DFT results

BaCu4SbP2 in P4/mmm
functional: r2SCAN meta-GGA
interband ε2 (0.5 eV): 42
interband ε2 (0.75 eV): 26
interband ε2 (1 eV): 18
interband ε2 (1.25 eV): 14
interband ε2 (1.5 eV): 10
interband ε2 (2 eV): 8.2

RuTb2Ge2 in No. 12
functional: r2SCAN meta-GGA
energy of formation: -0.9 eV per atom